[DFT-r2SCAN] GaSnAsO6 (space group No. 163), at 600 K: κ_lat (a axis) = 9.9 W/(m K), phonon thermal conductivity along b = 9.9 W/(m K), LTC along the c-axis = 10 W/(m K)
[DFT-r2SCAN] gallia (Ga2O3) (space group No. 60), at 600 K: lattice component of thermal conductivity (κ_l) = 4.9 W/(m K), k_L (no isotope scattering) = 4.9 W/(m K), phonon thermal conductivity for a grain size of 100 nm = 4.1 W/(m K), phonon thermal diffusivity D_ph = 1.2 mm²/s, constant-volume heat capacity = 4.06 MJ/(m³ K), heat-capacity-weighted anharmonic linewidth-to-frequency ratio in percent = 4.7
[DFT-r2SCAN] copper tetraborate (CuB4O7) (space group No. 63), at 600 K: lattice component of thermal conductivity (κ_l) = 13 W/(m K), k_L (no isotope scattering) = 13 W/(m K), phonon thermal conductivity for a grain size of 100 nm = 9.0 W/(m K), phonon thermal diffusivity D_ph = 2.9 mm²/s, constant-volume heat capacity = 4.44 MJ/(m³ K), heat-capacity-weighted anharmonic linewidth-to-frequency ratio in percent = 1.3
[DFT-r2SCAN] scandium oxysulphide (Sc2O2S) (space group No. 194), at 300 K: lattice component of thermal conductivity (κ_l) = 15 W/(m K), k_L (no isotope scattering) = 15 W/(m K), phonon thermal conductivity for a grain size of 100 nm = 11 W/(m K), phonon thermal diffusivity D_ph = 6.1 mm²/s, constant-volume heat capacity = 2.45 MJ/(m³ K), heat-capacity-weighted anharmonic linewidth-to-frequency ratio in percent = 1.0
[r²SCAN+rVV10] beta-hafnium nitride iodide, at 600 K: κ_lat (a axis) = 8.8 W/(m K), phonon thermal conductivity along b = 8.8 W/(m K), LTC along the c-axis = 0.66 W/(m K)
[DFT-r2SCAN] CuCoSnS4 (space group Imma), at 300 K: lattice component of thermal conductivity (κ_l) = 7.5 W/(m K), k_L (no isotope scattering) = 7.6 W/(m K), phonon thermal conductivity for a grain size of 100 nm = 3.5 W/(m K), phonon thermal diffusivity D_ph = 3.6 mm²/s, constant-volume heat capacity = 2.07 MJ/(m³ K), heat-capacity-weighted anharmonic linewidth-to-frequency ratio in percent = 1.7
[r²SCAN+rVV10] PtSe2F (space group P-1), at 300 K: lattice component of thermal conductivity (κ_l) = 4.1 W/(m K), k_L (no isotope scattering) = 4.2 W/(m K), phonon thermal conductivity for a grain size of 100 nm = 2.9 W/(m K), phonon thermal diffusivity D_ph = 2.0 mm²/s, constant-volume heat capacity = 2.02 MJ/(m³ K), heat-capacity-weighted anharmonic linewidth-to-frequency ratio in percent = 1.6
[DFT-r2SCAN] Mg3SeS2 (space group No. 71), at 300 K: lattice component of thermal conductivity (κ_l) = 6.2 W/(m K), k_L (no isotope scattering) = 6.3 W/(m K), phonon thermal conductivity for a grain size of 100 nm = 3.7 W/(m K), phonon thermal diffusivity D_ph = 3.0 mm²/s, constant-volume heat capacity = 2.05 MJ/(m³ K), heat-capacity-weighted anharmonic linewidth-to-frequency ratio in percent = 2.2